DFT results

PBEsol gives Mg3Al2S6 (R3) an elastic tensor component C13 of 27.54 GPa, an elastic tensor component C33 of 74.35 GPa, an elastic tensor component C44 of 16.85 GPa, a Poisson's ratio ν_H in the Hill approximation of 0.306, a longitudinal acoustic velocity (polycrystalline average) of 5.471 km s⁻¹ and a transverse elastic wave velocity in the polycrystal of 2.892 km s⁻¹. PBEsol gives Na2TeO4 (I4/mmm) an elastic tensor component C13 of 45.14 GPa, an elastic tensor component C33 of 135.2 GPa, an elastic tensor component C44 of 24.79 GPa, a Poisson's ratio ν_H in the Hill approximation of 0.280, a longitudinal acoustic velocity (polycrystalline average) of 6.007 km s⁻¹ and a transverse elastic wave velocity in the polycrystal of 3.320 km s⁻¹. HSE06 predicts that FeIr4Cd3 (P4/mmm) has an elastic tensor component C13 of 168.9 GPa, an elastic tensor component C33 of 235.0 GPa, an elastic tensor component C44 of 115.3 GPa, a max. atomic spin moment m_s of 3.758 μB, a Poisson's ratio ν_H in the Hill approximation of 0.332 and a longitudinal acoustic velocity (polycrystalline average) of 4.357 km s⁻¹. PBEsol predicts that Co3Pt4Cu5 (P3m1) has an elastic tensor component C13 of 134.1 GPa, an elastic tensor component C33 of 332.8 GPa, an elastic tensor component C44 of 50.55 GPa, a max. atomic spin moment m_s of 1.840 μB, a Poisson's ratio ν_H in the Hill approximation of 0.336 and a longitudinal acoustic velocity (polycrystalline average) of 4.832 km s⁻¹. PBEsol predicts that Na2ZnSnSe4 (I-42m) has an elastic tensor component C13 of 10.93 GPa, an elastic tensor component C33 of 89.47 GPa, an elastic tensor component C44 of 10.56 GPa and a Poisson's ratio ν_H in the Hill approximation of 0.312. r²SCAN predicts that MnNi5 (P-62m) has an elastic tensor component C13 of 112.0 GPa, an elastic tensor component C33 of 374.4 GPa, an elastic tensor component C44 of 68.25 GPa, a max. atomic spin moment m_s of 3.601 μB, a Poisson's ratio ν_H in the Hill approximation of 0.319 and a longitudinal acoustic velocity (polycrystalline average) of 5.824 km s⁻¹. PBEsol gives TiAl3-type Pd3In (I4/mmm) an elastic tensor component C13 of 160.9 GPa, an elastic tensor component C33 of 204.6 GPa, an elastic tensor component C44 of 87.47 GPa, a Poisson's ratio ν_H in the Hill approximation of 0.361, a longitudinal acoustic velocity (polycrystalline average) of 4.600 km s⁻¹ and a transverse elastic wave velocity in the polycrystal of 2.145 km s⁻¹. r²SCAN gives UPO (P4/nmm) (remark: doubtful) an elastic tensor component C13 of 68.85 GPa, an elastic tensor component C33 of 281.4 GPa, an elastic tensor component C44 of 94.56 GPa, a Poisson's ratio ν_H in the Hill approximation of 0.241, a longitudinal acoustic velocity (polycrystalline average) of 4.756 km s⁻¹ and a transverse elastic wave velocity in the polycrystal of 2.778 km s⁻¹. PBEsol predicts that Pu2Pt2Pb (P4/mbm) has an elastic tensor component C13 of 94.81 GPa, an elastic tensor component C33 of 139.6 GPa, an elastic tensor component C44 of 45.44 GPa, a max. atomic spin moment m_s of 4.724 μB, a Poisson's ratio ν_H in the Hill approximation of 0.351 and a longitudinal acoustic velocity (polycrystalline average) of 3.133 km s⁻¹. r²SCAN gives LiZn2AlSe4 (I-4) an elastic tensor component C13 of 42.67 GPa, an elastic tensor component C33 of 76.12 GPa, an elastic tensor component C44 of 33.35 GPa, a Poisson's ratio ν_H in the Hill approximation of 0.297, a longitudinal acoustic velocity (polycrystalline average) of 4.465 km s⁻¹ and a transverse elastic wave velocity in the polycrystal of 2.401 km s⁻¹. HSE06 predicts that PtTiGeSi (P4mm) has an elastic tensor component C13 of 127.0 GPa, an elastic tensor component C33 of 304.8 GPa, an elastic tensor component C44 of 71.59 GPa and a Poisson's ratio ν_H in the Hill approximation of 0.340. PBEsol predicts that Cu2NiSn (P4/mmm) has an elastic tensor component C13 of 118.3 GPa, an elastic tensor component C33 of 207.6 GPa, an elastic tensor component C44 of 64.64 GPa, a Poisson's ratio ν_H in the Hill approximation of 0.342, a longitudinal acoustic velocity (polycrystalline average) of 4.852 km s⁻¹ and a transverse elastic wave velocity in the polycrystal of 2.376 km s⁻¹. HISS gives Lu2C (R-3m) an elastic tensor component C13 of 19.96 GPa, an elastic tensor component C33 of 153.5 GPa, an elastic tensor component C44 of 31.25 GPa, a Poisson's ratio ν_H in the Hill approximation of 0.228, a longitudinal acoustic velocity (polycrystalline average) of 4.010 km s⁻¹ and a transverse elastic wave velocity in the polycrystal of 2.381 km s⁻¹. PBEsol gives Ba4BiTe2I (I4/mmm) an elastic tensor component C13 of 7.04 GPa, an elastic tensor component C33 of 63.21 GPa, an elastic tensor component C44 of 9.18 GPa, a Poisson's ratio ν_H in the Hill approximation of 0.263, a longitudinal acoustic velocity (polycrystalline average) of 2.976 km s⁻¹ and a transverse elastic wave velocity in the polycrystal of 1.688 km s⁻¹. r²SCAN gives MgBeCd2Te4 (P3m1) an elastic tensor component C13 of 27.89 GPa, an elastic tensor component C33 of 86.81 GPa, an elastic tensor component C44 of 12.77 GPa, a Poisson's ratio ν_H in the Hill approximation of 0.338, a longitudinal acoustic velocity (polycrystalline average) of 3.525 km s⁻¹ and a transverse elastic wave velocity in the polycrystal of 1.742 km s⁻¹. r²SCAN predicts that Nb2Al (I4/mmm) has an elastic tensor component C13 of 110.5 GPa, an elastic tensor component C33 of 226.1 GPa, an elastic tensor component C44 of 35.25 GPa, a Poisson's ratio ν_H in the Hill approximation of 0.359, a longitudinal acoustic velocity (polycrystalline average) of 5.717 km s⁻¹ and a transverse elastic wave velocity in the polycrystal of 2.683 km s⁻¹.